Formula & Symmetry & Functional & net magnetic moment μ [μ_B/atom] \\
\hline
RuTaO$_{4}$ & Cmmm & GGA-PBEsol & 0.07 \\